First-principles data

r²SCAN+rVV10 gives Rb3SnBiH2 (R3m) a mean atomic volume of 32.7 Å³ per atom.